Calculated properties

Formula	Symmetry	System	Functional	Remark	Result	experiment
rhombohedral In<sub>3</sub>ScCd<sub>2</sub>O<sub>8</sub>	R-3m, No. 166	-	PBEsol	-	mean electronic relative permittivity 4.836; long-wavelength refractive index (mean over directions) 2.199; birefringence (extraordinary less ordinary index) 0.009	-
chalcopyrite magnesium silicon arsenide	I-42d, No. 122	-	LDA	doubtful	mean electronic relative permittivity 10.34; long-wavelength refractive index (mean over directions) 3.216	-
CsRbYInO4	P2/m	-	LDA	-	mean electronic relative permittivity 4.184; long-wavelength refractive index (mean over directions) 2.046	-
hexagonal GaY<sub>2</sub>Sc<sub>3</sub>N<sub>6</sub>	P-6m2, No. 187	-	PBEsol	doubtful	mean electronic relative permittivity 7.628; long-wavelength refractive index (mean over directions) 2.762	-
rhombohedral IrLiTe<sub>2</sub>	R-3m, No. 166	-	r2SCAN	doubtful	mean electronic relative permittivity 14.29; long-wavelength refractive index (mean over directions) 3.780	-
rutile tin dioxide	-	-	PBEsol	doubtful	mean electronic relative permittivity 4.700; long-wavelength refractive index (mean over directions) 2.168	electronic permittivity 3.9 (rutile), refractive index 2 (at 589 nm)
rhombohedral Al2 Bi1 Li1 O6	R3	-	r2SCAN	-	mean electronic relative permittivity 4.321; long-wavelength refractive index (mean over directions) 2.079	-
monoclinic Mg<sub>5</sub>AsP<sub>7</sub>	Cm, No. 8	-	r2SCAN	doubtful	mean electronic relative permittivity 10.75; long-wavelength refractive index (mean over directions) 3.279	-
cubic ordered Mg<sub>0.75</sub>Cd<sub>0.25</sub>S	P-43m, No. 215	-	LDA	-	mean electronic relative permittivity 4.613; long-wavelength refractive index (mean over directions) 2.148; birefringence (extraordinary less ordinary index) 0.000	-
Y2HfTiN2O4	C2	-	PBEsol	-	mean electronic relative permittivity 6.694; long-wavelength refractive index (mean over directions) 2.587	-
Rb3K3Te2F2	Fmmm	-	r2SCAN	-	mean electronic relative permittivity 3.393; long-wavelength refractive index (mean over directions) 1.842	-
monoclinic ordered Ga<sub>0.5</sub>In<sub>0.5</sub>P	C2/m, No. 12	-	AK13	-	mean electronic relative permittivity 9.830; long-wavelength refractive index (mean over directions) 3.135	-
rhombohedral Be<sub>3</sub>HgS<sub>3</sub>Se	R3m, No. 160	+1% uniaxial deformation along [11-20]	PBEsol	doubtful	mean electronic relative permittivity 6.588; long-wavelength refractive index (mean over directions) 2.567	-
orthorhombic AgScBaTe<sub>2</sub>Se	Cmcm, No. 63	-	r2SCAN	doubtful	mean electronic relative permittivity 8.676; long-wavelength refractive index (mean over directions) 2.946	-
hexagonal InCaAsO	P6<sub>3</sub>mc, No. 186	-	r2SCAN	doubtful: two programs disagree under PBEsol	mean electronic relative permittivity 7.035; long-wavelength refractive index (mean over directions) 2.652	-
triclinic Hf<sub>2</sub>Cl<sub>4</sub>IBr<sub>3</sub>	P1, No. 1	-	GAM	-	mean electronic relative permittivity 3.379; long-wavelength refractive index (mean over directions) 1.838	-